compound	system	theory	remark	energy required to remove the F atom to a free atom, with the Fermi level at the VBM of amorphous HfO2 [eV]	F binding energy with EF at midgap of a-HfO2 (free-atom reference, positive = bound) [eV]
an O vacancy with added F near the interface of amorphous HfO2 on amorphous SiO2	5.5 Å into the amorphous HfO2 from interface 1	HISS	one site in one model; a lower structure may be missing; not checked against measurements	2.75	5.93